Calculated properties

Fe$_{4}$Rh$_{5}$Cu(101) surface (space group P4/mmm, tetragonal), 11.7 Å film / HSE06 / calculated band gap 0.00 eV